[N12] ordered YSi1.5Ge1.5 in C2/m, 2 + 2 superlattice: density of states within about 0.4 eV of the Fermi level = 0.346 states/eV per atom
[PBEsol] TlKCdO2 in I4mm: computed band gap = 0.87 eV